| formula | system | method | remark | result |
|---|---|---|---|---|
| amorphous oxide of Ga and Zn in the atomic ratio 5:1 | Ga atom (bonded to 4 O; 3.54 Å from the defect) at an O vacancy holding one H (charge +1; as H on metal; the missing O was bonded to 3 Ga; nearest metals Ga at 1.7 Å, Ga at 1.8 Å, Ga at 2.2 Å, Ga at 3.5 Å and Ga at 3.5 Å) | LAK on r²SCAN geometries | such values missed their lab check; a learned potential made the glass | ⁷¹Ga QCC (C_Q) -18.8 MHz |
| amorphous mixed oxide of indium, gallium and zinc in the atomic proportions 2:3:1 | O atom (bonded to 1 In, 1 Ga and 1 Zn at 1.82 to 2.13 Å), defect-free, melt-quenched sample 2 | HSE06 on r²SCAN geometries | such values missed their lab check; a learned potential made the glass | NQCC C_Q for ¹⁷O 4.10 MHz |
| amorphous mixed oxide of indium, gallium and zinc in the atomic proportions 5:1:3 | Zn atom (neighbours O at 1.95, 1.98, 2.00 and 2.01 Å; H at 1.79 Å; nearest metal Ga at 2.84 Å; 1.79 Å from the defect) at interstitial H (charge 0; as H on metal; nearest metals Zn at 1.8 Å, In at 2.0 Å, In at 2.7 Å, Zn at 2.9 Å and Zn at 3.6 Å) | HSE06 on r²SCAN geometries | a learned potential made the glass; the structure isn't a minimum in HSE06; the isotropic part lacks core polarization; this form is never the stable one in HSE06 | ⁶⁷Zn isotropic hyperfine parameter A_iso -54.4 MHz; smallest-magnitude principal value of the ⁶⁷Zn hyperfine tensor -41.9 MHz; ⁶⁷Zn hyperfine principal value (intermediate in magnitude) -52.0 MHz; largest-magnitude principal value of the ⁶⁷Zn hyperfine tensor -69.5 MHz |
| hydroxylated monoclinic HfO2(-111), with 2.3 terminal OH and 2.3 bridging OH per nm² | reaction O-H* + HfI4 → O-HfI3* + HI (first ligand exchange), 1.31 nm² cell | r²SCAN+rVV10 | this method missed its lab check on barriers; a higher saddle may lie on the way; a lower path may exist | saddle-point energy relative to the separated reactants -1.73 eV; reverse activation barrier measured from the adsorbed final state 0.55 eV |
| fluorine interstitial (F_i) in amorphous Ga-Zn oxide with Ga:Zn = 1:2 | charge state -1, F⁻ ion bound to Ga (1.95 Å), Zn (2.32 Å) and Zn (2.35 Å) | DFT-r2SCAN | a learned potential made the glass | harmonic wavenumber of the highest localised defect vibration (host immobilised) 368 cm⁻¹; q_Bader of that F -0.81 e |
| glassy InGaZnO₄ | O atom (bonded to 1 In, 1 Ga and 1 Zn; 2.93 Å from the defect) at an O vacancy holding two H (charge 0; as two H on metals; the missing O was bonded to 2 Ga and 1 Zn; nearest metals Ga at 1.7 Å, Ga at 1.9 Å, Zn at 2.0 Å, Zn at 3.8 Å and In at 3.9 Å) | DFT-r2SCAN | such values missed their lab check; a learned potential made the glass | NQCC C_Q for ¹⁷O 5.21 MHz; asymmetry parameter of the nuclear quadrupole interaction 0.13 |
| AlH(CH3)2F adsorbed on Al-terminated RuAl(100) precovered with 13.0 F per nm² | 1.07 nm² cell | RPBE//rev-vdW-DF2 | the same calculation in rev-vdW-DF2 missed its lab check on clean surfaces; the surface itself rearranges; the layer rearranges into a higher form than its reference, and a lower one may exist | formation energy ΔE_f with respect to solid aluminum and gaseous CH₄, HF and H₂ 1.21 eV |
| wurtzite GaN with Y on 8.33% of the cation sites | (0001) film at -2% biaxial strain, one quasi-random Ga44Y4N48 cell | DFT-r2SCAN | not checked against measurements | static dielectric constant perpendicular to c at fixed strain 9.72; ε_33^S (static) 11.23 |
| Ru(PF3) adsorbed on Ru(0001) precovered with 9.8 O per nm² | 1.02 nm² cell | RPBE//rev-vdW-DF2 | the same calculation in rev-vdW-DF2 missed its lab check on clean surfaces | formation energy ΔE_f with respect to solid ruthenium and gaseous HF, PH₃ and H₂ 0.03 eV |
| Si(100)-(2×1), with one H on each dimer atom | C atom (in C10H14IrO4; bonded to O and 2 C; one of 4 alike) of the adsorbed product of the step Si-H* + Ir(acac)3 → Si-Ir(acac)2* + Hacac, coverage 0.85 per nm² | r²SCAN on r²SCAN+rVV10 geometries | the product may have lower forms | net Bader charge of the carbon atom in the ground state 0.69 e; range of initial-state C 1s core-level shifts among like atoms (max − min) 0.10 eV |
| iPrCpH adsorbed on α-cristobalite SiO2(101) with 4.9 single silanols per nm² | adsorbed without dissociation, 0.61/nm² | r²SCAN+rVV10 | - | Bader net charge on the adsorbed molecule or its fragments 0.07 e; adsorption-induced vacuum level shift -0.23 eV |
| one N atom replacing one O atom in amorphous In-Ga oxide (In:Ga atomic ratio 1:1) | E_F at the CBM, chemical potentials referenced to ½N₂ and ½O₂ | DD-PBE0 | a learned potential made the glass; not checked against measurements, and a related check on crystals missed; a single hole may be bound too weakly | standard deviation of the formation energy over sites, charge state 0 0.17 eV |